DFT results

Crystal; Space group; System; Theory; Result
monoclinic K3Cd2OsO6; #12; -; hybrid DFT (HSE06); theoretical bandgap 2.37 eV
tetragonal ordered LiHf0.5Ti0.5IrGe; #115; -; hybrid DFT (HSE06); theoretical bandgap 1.80 eV
tetragonal Rh2NiSb; #139; -; DFT (r2SCAN); ΔHf -0.26 eV atom⁻¹
orthorhombic Rh2SnSb; #26; -; DFT (r2SCAN); "real part of the relative permittivity at 633 nm 5.0; absorptive part ε2 of the complex permittivity for 633 nm light 23"
SrAgSn; Pnma; 119Sn Mössbauer spectrum; DFT (r2SCAN); "Sn isomer shift δ (vs. CaSnO3 or SnO2) 1.97 mm/s; quadrupole splitting ΔEQ of Sn -1.01 mm/s; EFG Vzz (Sn) 12.1 ×10²¹ V/m²; electric field gradient asymmetry η at the tin nucleus 0.23"
cubic Cu3MgFe4O12; #204; -; r2SCAN+U; "modulus of the oxygen nuclear quadrupole coupling e²Qq/h 6.28 MHz; highest nuclear quadrupole resonance frequency of oxygen 1.84 MHz"
monoclinic RuIrTe4; #14; -; hybrid DFT (HSE06); theoretical bandgap 0.00 eV
Rb2Pb2O3; I213; -; DFT (r2SCAN); theoretical bandgap 2.15 eV
La8O3N4; C2/m; -; DFT (r2SCAN); "resistivity–mean free path product along the worst axis 25.8 ×10⁻¹⁶ Ω m²; transport spin polarization -23 %"
monoclinic Sr2In3Sn2; #12; -; DFT (r2SCAN); "EFG Vzz (Sr) -1.31 ×10²¹ V/m²; electric field gradient asymmetry η at the strontium nucleus 0.59; modulus of the strontium nuclear quadrupole coupling e²Qq/h 9.65 MHz; highest nuclear quadrupole resonance frequency of strontium 1.56 MHz; EFG Vzz (Sn) 11.2 ×10²¹ V/m²; electric field gradient asymmetry η at the tin nucleus 0.58"
monoclinic BaPb2SnBr8; #10; -; r2SCAN+rVV10 shifted to the HSE06 gap; "589 nm refractive index for polarization 14° off the c-axis 2.20; n (E ∥ b, λ = 589 nm) 2.23; n(589 nm) at 15° from the a axis 2.25"
cubic CaLaCuAg; #216; -; DFT (r2SCAN); "imaginary dielectric function ε2 (interband only) at 0.5 eV 58; imaginary dielectric function ε2 (interband only) at 0.75 eV 48; imaginary dielectric function ε2 (interband only) at 1 eV 21; imaginary dielectric function ε2 (interband only) at 1.25 eV 11; imaginary dielectric function ε2 (interband only) at 1.5 eV 8.5; imaginary dielectric function ε2 (interband only) at 2 eV 7.5"
Ca6Bi3As; P21/c; -; r2SCAN+rVV10; "effective electron mass in the b direction 0.16 m_e; electron effective mass along [001] 0.16 m_e; effective electron mass along a* 0.19 m_e"
Ca5Ag2Si2; Cmce; -; DFT (r2SCAN); "average partial charge on calcium by Bader partitioning 1.33 e; average partial charge on silver by Bader partitioning -1.45 e; average partial charge on silicon by Bader partitioning -1.88 e"
orthorhombic AuV2S4; #44; -; DFT (r2SCAN); theoretical bandgap 0.29 eV
triclinic sodium orthogermanate; #2; -; DFT (r2SCAN); "Ge 4s electron count per atom (filled states) 0.5; normalized first moment of the occupied Ge 4s projected density of states about the VBM -5.66 eV; Ge 4p electron count per atom (filled states) 1.0; normalized first moment of the occupied Ge 4p projected density of states about the VBM -2.84 eV; O 2p electron count per atom (filled states) 5.2; normalized first moment of the occupied O 2p projected density of states about the VBM -1.18 eV"
Ti4PdCu; P4/mmm; -; DFT (r2SCAN); "perceptual lightness L* 83; colour parameter a* -2; yellowness (b*) 5; CIELAB chroma C* 5"
cubic La5Fe3Al2; #199; -; DFT (r2SCAN); "average partial charge on lanthanum by Bader partitioning 0.91 e; average partial charge on iron by Bader partitioning -1.55 e; average partial charge on aluminum by Bader partitioning 0.05 e"
PtIrO4; Cmmm; 193Ir Mössbauer spectrum; DFT (r2SCAN); chemical isomer shift of Ir relative to iridium metal -0.88 mm/s
V3Cr2Ni; P4/mmm; -; DFT (r2SCAN); net magnetization 0.14 μB per atom
monoclinic ordered Cs0.5Li0.5OsO4; #12; -; DFT (r2SCAN); spacing between the uppermost valence band and the next one of like spin 0.00 eV
Tb2Fe12P7; Pm; -; DFT (r2SCAN); bulk elastic modulus 124 GPa
monoclinic Na2Ca3PuS6; #12; -; DFT (r2SCAN); "distance between the nearest plutonium and sulfur atoms 2.71 angstrom; distance between the nearest calcium and sulfur atoms 2.79 angstrom; distance between the nearest sodium and sulfur atoms 2.88 angstrom"
Ba2YAlS5; Cmc21; -; r2SCAN+rVV10; "effective mass of holes in the b direction 0.95 m_e; hole effective mass along the a axis 2.4 m_e; m*h,∥c 2.8 m_e"